With DD-RSH-CAM, we obtain for InRhF6 (R-3) a calculated width of the largest electronic gap close to E_F of 7.139 eV and a calculated energy of the lowest unoccupied state relative to the highest occupied state of 7.139 eV.

Calculations on a Cu_{Zn} center in Be2ZnTe3 (Cc) (1-in-6 replacement) with r²SCAN yield a lattice parameter a of 7.103 Å, a cell length b of 12.28 Å, a lattice constant c of 7.082 Å, an average distance from the dopant site to its 4 nearest neighbors of 2.563 Å and a relative variation of the volume per atom of -0.831 %.

With LAK, we obtain for Y6LaSbO12 (R-3) (remark: doubtful: it includes the strain energy of another functional's geometry) a ΔE_mix vs. R-3 Y3SbO6 and R-3 Y3LaO6 of 10.74 meV atom⁻¹.

Calculations on a Cr_{In} center in wurtzite indium arsenide (1-in-18 replacement) with HSE (remark: doubtful: the run may have ended in a false, metastable or unconverged electronic or spin state) yield a calculated energy of the lowest unoccupied state relative to the highest occupied state of 0.000 eV.

Calculations on a (001) slab of Pb3S2Br2 (~8 Å thick, indexed on the ordered crystal's axes) with GGA-PBEsol yield an electron affinity of 3.85 eV.

Calculations on a Pb_{Si} center (site 6 of 9) in Ge5Si9C2 (Cm) (1-in-27 replacement) with LDA (remark: doubtful: it includes the strain energy of another functional's geometry) yield an energy of substitution of 1.65 eV.

With HSE, we obtain for the (001) surface of HoAu2 (I4/mmm) (4.5 Å film) a calculated band gap of 0.00 eV.

Calculations on an atomically thin sheet of WSnS4 (Cm) (N = 4 layers) with LDA (remark: doubtful) yield a work function of 6.09 eV.

Calculations on MgLi2SiSe4 (I-42m) with optB88-vdW yield an electron effective mass m* of 0.24 m_e.

Calculations on an O_{i} (q = 0) center in BaCaLa2Rh (P4/mmm) (30-atom cell, chemical potentials of the pure elements) with OFR2 (remark: doubtful: it includes the strain energy of another functional's geometry) yield a formation energy of -5.38 eV.

With r²SCAN, we obtain for a Ga_{i} (q = 0) center in GaAl5N4P2 (P3m1) (simulation box of 36 atoms) a maximum atomic displacement in the host lattice of 2.009 Å.

Calculations on the (10-10) Mn3Rh2Pt surface (P-3m1) (3.7 Å thick film) with vdW-DF2 yield a calculated band gap of 0.00 eV.

With r²SCAN+rVV10, we obtain for Al substituting for Mo (site 2 of 3) in Mo3VSe3Te5 (P3m1) (1 in 9) a near-Fermi-level density of states (DOS, window half-width ≈ 0.4 eV) of 0.282 states/eV per atom, a spin polarization near the Fermi level of 1.66 %, a net spin magnetisation per cell of 5.329 μB and a largest on-site spin moment of 1.166 μB.

With r²SCAN, we obtain for LaRhGa (P63/mmc) a near-Fermi-level density of states (DOS, window half-width ≈ 0.2 eV) of 0.668 states/eV per atom.

Calculations on a Sc_{Ti} center in TiW6 (R-3m) (1-in-4 replacement) with r²SCAN yield a near-Fermi-level density of states (DOS, window half-width ≈ 0.4 eV) of 0.489 states/eV per atom.

Calculations on a neutral Te vacancy (site 1 of 2) in Cd5S2Te3 (Imm2) (30-atom cell) with r²SCAN yield an average displacement of first-nearest-neighbor atoms away from the defect site of -0.400 Å and a maximum atomic displacement in the host lattice of 0.825 Å.

With GGA-PBEsol, we obtain for a V_{Ag} (q = 0) center in CaPd2Ag4 (I4/mmm) (simulation box of 28 atoms) a near-Fermi-level density of states (DOS, window half-width ≈ 0.4 eV) of 0.354 states/eV per atom.

Calculations on a (001) film of PtN2 (about 12 Å thick, with Sb for the outermost N) with TM yield an ionization potential of 3.86 eV.

Calculations on the (110) surface of SrHOI (Pnma) (9.2 Å film) with HISS yield a calculated band gap of 4.84 eV.

With PET-OMAD-S (machine-learned potential), we obtain for TaMo2 (Fd-3m) a G_Hill of 59.16 GPa, a polycrystalline Young's modulus (Hill) of 163.6 GPa, an elastic tensor component C11 of 300.7 GPa, an elastic tensor component C12 of 197.3 GPa, an elastic tensor component C44 of 64.71 GPa and an ω_max(Γ) of the simulation cell of 370.8 cm-1.

With r²SCAN, we obtain for a V_{Zr} (q = 0) center (7-fold site) in Zr2NiS4 (Cm) (simulation box of 35 atoms) an average displacement of first-nearest-neighbor atoms away from the defect site of 0.045 Å and a maximum atomic displacement in the host lattice of 0.165 Å.

Calculations on a (001) slab of LiInF3 (about 13 Å thick, orientation given in the ordered crystal's axes, with thallium in place of the outermost indium) with HISS+SOC (remark: doubtful: this k-mesh is coarse for a metal) yield a work function of 6.51 eV.

With PBEsol+SOC, we obtain for the (11-20) BaPdAs surface (P-6m2) (10.8 Å thick film) a work function of 3.43 eV.

Calculations on Ti2TaVO8 (Imm2) with LDA+U yield a magnetic moment of 0.17 μB per atom.

Calculations on La2Pd2ZnSn (Pmc21) with r²SCAN yield a shear sound speed (polycrystalline) of 1.468 km s⁻¹ and a Debye temperature (elastic) of 173.4 K.

With r²SCAN-L, we obtain for Ir4Mg2CdSi (Fmm2) a calculated band gap of 0.00 eV.

With BEEF-vdW, we obtain for a V_{O} (q = 0) center (site 4 of 4) in PdCuP2O7 (C2) (simulation box of 33 atoms) (remark: not the ground state) a near-Fermi-level density of states (DOS, window half-width ≈ 0.4 eV) of 0.364 states/eV per atom, a spin polarization near the Fermi level of -4.28 %, a net spin magnetisation per cell of 1.917 μB and a largest on-site spin moment of 0.596 μB.

Calculations on a V_{Pd} (q = 0) center (8-fold site) in LaPd2Al4Si (P4/nmm) (simulation box of 32 atoms) with GGA-PBEsol yield a near-Fermi-level density of states (DOS, window half-width ≈ 0.4 eV) of 0.381 states/eV per atom.

Calculations on a neutral Cu interstitial in MnSb4Se7 (C2/m) (36-atom cell, from the pure elements) with r²SCAN (remark: not the ground state) yield a formation energy of 0.75 eV.

With r²SCAN, we obtain for Fe4CoGa2 (R-3m) (remark: doubtful) an atomic volume of 12.1 Å³/atom.

Calculations on a Mo_{V} center (site 1 of 2) in VSb2Se4 (P-1) (1-in-4 replacement) with MACE-MPA-0 (machine-learned potential) (remark: doubtful: it includes the strain energy of another functional's geometry) yield an energy of substitution of 1.39 eV.

With r²SCAN, we obtain for a F_{i} (q = 0) center in Sc2IrBiO8 (Cmmm) (simulation box of 24 atoms) (remark: not the ground state) a net spin magnetisation per cell of 3 μB and a largest on-site spin moment of 0.704 μB.